Calculated properties

Calculations on Mo(CH2CHCHCH2) adsorbed on the Mo(110) surface precovered with 8.0 × 10^14 O atoms/cm² (surface cell area 1.12 nm²) with r²SCAN+rVV10//rev-vdW-DF2 (remark: the same calculation in rev-vdW-DF2 missed its lab check on clean surfaces; it binds differently on the clean surface) yield a change in adsorption energy relative to the clean surface (positive = weaker binding) of 1.68 eV.
Calculations on SiH2Cl2/Mo3Si(110) (Si-terminated, Si precoverage 8.9 nm⁻²) (surface cell area 1.35 nm²) with optB88-vdW//rev-vdW-DF2 (remark: the same calculation in rev-vdW-DF2 missed its lab check on clean surfaces; an adsorbed state may be short-lived; it binds differently on the clean surface) yield a change in adsorption energy relative to the clean surface (positive = weaker binding) of 0.89 eV.
Calculations on Rh(acac)(CO)2 adsorbed on Rh(211) precovered with 7.9 NH per nm² (1.78 nm² cell, acac: acetylacetonate) with r²SCAN+rVV10//rev-vdW-DF2 (remark: the same calculation in rev-vdW-DF2 missed its lab check on clean surfaces; an adsorbed state may be short-lived; the slab's lower magnetic state isn't used; it binds differently on the clean surface) yield a change in adsorption energy relative to the clean surface (positive = weaker binding) of 2.51 eV.
Calculations on MoCl5 adsorbed on Si-terminated tetragonal MoSi2(112) precovered with 3.2 N(CH3)2 per nm² (surface cell area 1.24 nm²) with RPBE//rev-vdW-DF2 (remark: the same calculation in rev-vdW-DF2 missed its lab check on clean surfaces; an adsorbed state may be short-lived) yield a change in adsorption energy relative to the clean surface (positive = weaker binding) of 2.08 eV.
With rev-vdW-DF2, we obtain for COOH/Ru(0001) precovered with p-cymene at a density of 0.6 nm⁻² (1.59 nm² cell, cymene: p-cymene) (remark: this method missed its lab check on clean surfaces; the clean surface's cell may differ in width) a change in adsorption energy relative to the clean surface (positive = weaker binding) of -0.13 eV.
With rev-vdW-DF2, we obtain for Ni(acac)2 adsorbed on Ni/Si-terminated NiSi(111) precovered with 2.6 H per nm² (1.54 nm² cell, acac: acetylacetonate) (remark: this method missed its lab check on clean surfaces; it binds differently on the clean surface) a change in adsorption energy relative to the clean surface (positive = weaker binding) of -0.02 eV.
Calculations on SiH3 on EtCp-precovered (1.9 nm⁻²) Co/Si-terminated CoSi(100) (surface cell area 1.56 nm²) with RPBE//rev-vdW-DF2 (remark: the same calculation in rev-vdW-DF2 missed its lab check on clean surfaces; the clean surface's cell may differ in width) yield a change in adsorption energy relative to the clean surface (positive = weaker binding) of 0.06 eV.
With r²SCAN+rVV10//rev-vdW-DF2, we obtain for BH3 adsorbed on Ir(111) precovered with 1.9 hfac per nm² (1.61 nm² cell, hfac: hexafluoroacetylacetonate) (remark: the same calculation in rev-vdW-DF2 missed its lab check on clean surfaces; the clean surface's cell may differ in width) a change in adsorption energy relative to the clean surface (positive = weaker binding) of 0.08 eV.
With optB88-vdW//rev-vdW-DF2, we obtain for Al(C2H5)3 on Al/Sc-terminated Al3Sc(111) with 5.2 preadsorbed C2H5 per nm² (surface cell area 1.16 nm²) (remark: the same calculation in rev-vdW-DF2 missed its lab check on clean surfaces; it binds differently on the clean surface) a change in adsorption energy relative to the clean surface (positive = weaker binding) of 0.58 eV.
With r²SCAN+rVV10//rev-vdW-DF2, we obtain for CH3 adsorbed on Al-terminated θ-CuAl2(001) precovered with 3.8 (Cp) per nm² (surface cell area 1.83 nm²) (remark: the same calculation in rev-vdW-DF2 missed its lab check on clean surfaces; the surface itself rearranges; the search may have missed a lower arrangement of the layer; the clean surface's cell may differ in width) a change in adsorption energy relative to the clean surface (positive = weaker binding) of 0.47 eV.
With r²SCAN+rVV10//rev-vdW-DF2, we obtain for SiH4 adsorbed on Ru/Si-terminated CsCl-type RuSi(110) precovered with 3.1 PF3 per nm² (0.97 nm² cell) (remark: the same calculation in rev-vdW-DF2 missed its lab check on clean surfaces; an adsorbed state may be short-lived; it may split as it lands) a change in adsorption energy relative to the clean surface (positive = weaker binding) of 0.39 eV.
With r²SCAN+rVV10//rev-vdW-DF2, we obtain for SiH2I2 on N(CH3)2-covered, Si-terminated NbSi2(10-12) (N(CH3)2 coverage 3.9 nm⁻²) (surface cell area 1.53 nm²) (remark: the same calculation in rev-vdW-DF2 missed its lab check on clean surfaces; an adsorbed state may be short-lived; it may split as it lands; an adsorbate has partly split; it binds differently on the clean surface) a change in adsorption energy relative to the clean surface (positive = weaker binding) of 1.22 eV.
With rev-vdW-DF2, we obtain for HCl* on RuAl(100) (Al-terminated) with 5.6 Cl per nm² pre-adsorbed (surface cell area 1.07 nm²) (remark: this method missed its lab check on clean surfaces; an adsorbed state may be short-lived; the search may have missed a lower arrangement of the layer; it binds differently on the clean surface) a change in adsorption energy relative to the clean surface (positive = weaker binding) of -0.48 eV.
With r²SCAN+rVV10//rev-vdW-DF2, we obtain for AlI3 adsorbed on Al/Ni-terminated NiAl(110) precovered with 8.5 CO per nm² (0.94 nm² cell) (remark: the same calculation in rev-vdW-DF2 missed its lab check on clean surfaces; it may split as it lands; it binds differently on the clean surface) a change in adsorption energy relative to the clean surface (positive = weaker binding) of 1.60 eV.
With optB88-vdW//rev-vdW-DF2, we obtain for adsorbed TiI4 on the silicon-terminated (111) surface of C54-phase TiSi2 already bearing 5.9 iodine adatoms per square nanometer (surface cell area 1.36 nm²) (remark: the same calculation in rev-vdW-DF2 missed its lab check on clean surfaces; an adsorbed state may be short-lived; the layer has a lower arrangement that the search missed; it binds differently on the clean surface) a change in adsorption energy relative to the clean surface (positive = weaker binding) of 0.64 eV.
Calculations on SiH3SiHSiH3 adsorbed on Si-terminated TaSi2(10-12) precovered with 15.7 F per nm² (1.53 nm² cell) with optB88-vdW//rev-vdW-DF2 (remark: the same calculation in rev-vdW-DF2 missed its lab check on clean surfaces; the surface itself rearranges; the layer rearranges into a lower form than its reference; an adsorbate has partly split; an adsorbed state may be short-lived; the search may have missed a lower arrangement of the layer; may include a further rebuilding of the surface) yield a change in adsorption energy relative to the clean surface (positive = weaker binding) of 0.92 eV.
With optB88-vdW//rev-vdW-DF2, we obtain for AlH3(N(CH3)3) adsorbed at the mixed Al–Co termination of CoAl(110) in the presence of 6.6 pre-adsorbed CO per nm² (surface cell area 0.91 nm²) (remark: the same calculation in rev-vdW-DF2 missed its lab check on clean surfaces; it may split as it lands) a change in adsorption energy relative to the clean surface (positive = weaker binding) of 0.39 eV.
Calculations on SiH3N(CH3)2 adsorbed on Si-terminated IrSi(011) (axes b < a < c) precovered with 7.6 Cl per nm² (1.57 nm² cell) with rev-vdW-DF2 (remark: this method missed its lab check on clean surfaces; it may split as it lands; a pose with a barely broken bond is lower; an adsorbed state may be short-lived; it binds differently on the clean surface) yield a change in adsorption energy relative to the clean surface (positive = weaker binding) of 1.04 eV.
Calculations on Co(acac)2 adsorbed on Si-terminated CoSi2(111) precovered with 4.7 I per nm² (1.49 nm² cell, acac: acetylacetonate) with rev-vdW-DF2 (remark: this method missed its lab check on clean surfaces; it binds differently on the clean surface) yield a change in adsorption energy relative to the clean surface (positive = weaker binding) of 1.11 eV.